Task: estimate the DFT (r2SCAN) result for a substitutionally disordered alloy of Cu<sub>2</sub>MgSiSe<sub>3.583</sub>S<sub>0.417</sub> in Pmn2<sub>1</sub>, no. 31.
Answer: alloy mixing energy E<sub>mix</sub> 2.7 meV/atom, regular-solution interaction parameter 0.057 eV per shared site, ρ<sub>calc</sub> 4.57 g/cc and excess volume relative to Vegard's law 0.0 %